Simulation summary

Task: estimate the transition-state theory on r²SCAN+rVV10 result for the reaction MoO2Cl2 → MoO2Cl* + Cl* at a full inhibitor layer of 3-hexyne (bound by hexyne → C6H9* + H*; 2.6 per nm²), less one molecule per cell, on clean TiSi2(001) with the C54 structure (cell footprint 1.57 nm², gas pressure set to 10 Pa) (remark: not checked against measurements; the slab has a lower form; with estimated vibrations).
Answer: Arrhenius activation energy referenced to the adsorbed state at 400 °C 1.36 eV, log10(ν / s⁻¹) of the reaction out of the adsorbed state at 400 °C 13.2, log10 k_fwd (k_fwd in s⁻¹, adsorbed reactant) at 400 °C 3.0, log10 of the rate constant of the reverse reaction in s⁻¹ at 400 °C 11.1 and log10(r_fwd / s⁻¹) per site at 400 °C, reverse reaction neglected 3.0

Task: estimate the r²SCAN with HSE06 band edges result for a cadmium-for-silicon substitution (Cd_Si) in 3C-SiC in F-43m (Δμ_i = 0 for all elements, relative to the elemental phases) (remark: not converged with the cell's size; not checked against measurements).
Answer: defect formation enthalpy with the Fermi energy at midgap 6.20 eV and defect charge state q (E_F at midgap) 0.00 e